DFT results

LiMoO2 in P-1 by r²SCAN => formation energy per atom -2.11 eV per atom
monoclinic K₆Hg₅O₈ in C2/m, #12 by r²SCAN => formation energy per atom -1.00 eV per atom
orthorhombic aluminum orthoniobate (AlNbO₄) in Cmcm, #63 by PBE => formation energy per atom -2.69 eV per atom
B-Ta2O5 in C2/c by r²SCAN+U => formation energy per atom -3.20 eV per atom [observed: Ta2O5 (phase not stated): formation enthalpy -489 kcal/mol (298 K)]
rhombohedral LiCrGe₂O₆ in R3, #146 by r²SCAN => formation energy per atom -2.01 eV per atom
monoclinic lithium orthoantimonate (Li₃SbO₄) in P2/c, #13 by r²SCAN+rVV10 => formation energy per atom -2.07 eV per atom
GdAg2 in I4/mmm by r²SCAN => formation energy per atom -0.25 eV per atom
hexagonal La₇Ni₃ in P6₃mc, #186 by r²SCAN => formation energy per atom -0.20 eV per atom